We ran r2SCAN ΔSCF on r2SCAN+rVV10 geometries on a surface Ga atom (bonded to 4 O, and to O of the adsorbate; 2.3 Å below the adsorbate-free surface's top heavy atom) beside intact adsorbed iPrOH on a-InGaZnO4 functionalized with OH at 6.9 groups/nm² (adsorption density 0.86 nm⁻²) (remark: its lab check passed, but had no case like this; one small patch, and a learned potential made the glass; the surface is metastable, as it has a lower form; its calibration, in a metal, may not carry over) and found that its core-level Ga 2p3/2 binding energy (from the vacuum level of the adsorbate-free surface, calibrated to one measured line) is 1122.25 eV.